Simulation summary

| Compound | Symmetry | System | Theory | Remark | Result |
|---|---|---|---|---|---|
| phosphorus heptabromide (PBr7) | Pnma | - | r2SCAN+rVV10 | - | mean P on-site force constant 333 N/m; mean Br on-site force constant 78 N/m |
| cesium nickel chloride (CsNiCl3) | P63/mmc | - | r2SCAN+U+rVV10 | - | root-mean-square displacement of Cs along one axis at 298 K 0.150 angstrom; root-mean-square displacement of Ni along one axis at 298 K 0.115 angstrom; root-mean-square displacement of Cl along one axis at 298 K 0.128 angstrom |
| Cs2UO2Se2 | C2/m | at T = 600 K | r2SCAN+rVV10 | - | lattice heat conductivity 0.73 W/m·K; isotopically pure lattice thermal conductivity 0.74 W/m·K; lattice thermal conductivity of a polycrystal with 100 nm grains 0.64 W/m·K; phononic thermal diffusivity 0.53 mm²/s; isochoric heat capacity per unit volume 1.38 MJ/(m³ K); mode-heat-capacity-weighted average anharmonic linewidth as a percentage of frequency 5.6 |
| Sr2CoF6 | P21/c | - | r2SCAN+U and HSE06 | - | high-frequency dielectric constant ε_∞ 2.18; ionic part of the relative permittivity 4.77; refr. index 1.48; birefringence magnitude 0.027; reflectance in the transparent region below the gap 0.037; high-frequency polarizability α_∞ 8.92 Å³ per formula unit |
| Cs2KIrO6 | Fm-3m | - | r²SCAN | - | phonon cut-off frequency ν_max 790 cm^-1; phonon band centre 288 cm^-1; Θ_D from the first moment of the phonon DOS 553 K; largest phonon band gap 163 cm^-1; vibrational energy at 0 K 53.6 meV/atom; specific isochoric heat capacity c_v at T = 298 K 0.341 J/g·K |
| Cu3N | Pm-3m | - | r²SCAN | - | average phonon frequency of the Cu atoms 156 cm^-1; average phonon frequency of the N atoms 587 cm^-1 |
| VGe2 | P6222 | - | r²SCAN | - | mean V on-site force constant 164 N/m; mean Ge on-site force constant 145 N/m |
| Ba2Mg(BO3)2 | R-3m | - | r²SCAN | without LO-TO splitting | highest phonon wavenumber at q = 0 (without LO–TO splitting) 1228 cm^-1 |